Computed values

Calculations on a near-interface V_As at the cation-terminated In$_{0.5}$Ga$_{0.5}$As(001)/Al$_{2}$O$_{3}$ interface (7.9 Å from interface 1 into the In$_{0.5}$Ga$_{0.5}$As, whose upper (001) face is cation-terminated and abuts Al$_{2}$O$_{3}$) with TASK (remark: one site in one model; one charge is only metastable; the defect moves or rebonds away from this site; the same calculation in HSE06 missed its lab check) yield a trap energy E$_{T}$ − E$_{V}$ for the -1/-3 transition, with respect to the In$_{0.5}$Ga$_{0.5}$As valence band of 0.98 eV and a trap energy E$_{T}$ − E$_{V}$ for the -2/-3 transition, with respect to the In$_{0.5}$Ga$_{0.5}$As valence band of 0.90 eV.
Calculations on V_Ga near the interface of pseudomorphic In$_{0.5}$Ga$_{0.5}$As on InP(001) (2.3 Å deep in In$_{0.5}$Ga$_{0.5}$As, measured from interface 1, 4-fold coordinated by As) with HSE06 (remark: one site in one model; a metastable level; the defect moves or rebonds away from this site; not converged with the cell's size; this method missed its lab check) yield a trap energy E$_{T}$ − E$_{V}$ for the -1/-2 transition, with respect to the In$_{0.5}$Ga$_{0.5}$As valence band of 0.19 eV, a distance below the In$_{0.5}$Ga$_{0.5}$As CBM of the Fermi level at which charge states -1 and -2 have equal formation energy of 0.32 eV, a trap energy E$_{T}$ − E$_{V}$ for the -1/-2 transition, with respect to the InP valence band of 0.66 eV and a distance below the InP CBM of the Fermi level at which charge states -1 and -2 have equal formation energy of 0.66 eV.